Simulation summary

DFT-r2SCAN run on RhSbSe4 (C2/m), sheet, 4 layers finished: E_vac − E_VBM = 5.65 eV
PBEsol+DMFT run on Co2 Nb1 Te3 (P2₁/m), V_{Te} (q = 0) center (next to 3 Co and 2 Nb), periodic cell with 24 atoms finished: highest long-lived on-site d-electron moment in the paramagnetic (PM) phase = 1.027 μB, largest instantaneous d-shell magnetic moment = 1.754 μB